DFT results

Formula	Case	Theory	Si-O distance at the transition state (a bond that the reaction forms) [Å]	C-O distance at the transition state (a bond that the reaction forms) [Å]	Si-C distance at the transition state (a bond that the reaction breaks) [Å]	O-N distance at the transition state (a bond that the reaction breaks) [Å]	Lower bound on the transition state's imaginary frequency [cm-1]
α-cristobalite SiO2(101) terminated by 4.9 non-geminal single silanol groups per nm²	reaction O-SiMe3* + N2O → O-SiMe2(OMe)* + N2 (oxidant's insertion; following O-H* + SiMe3(NMe2) → O-SiMe3* + HNMe2; the grafted Si is bonded to one O of the surface), 1.63 nm² cell	r2SCAN+rVV10	2.01	2.14	2.02	1.54	812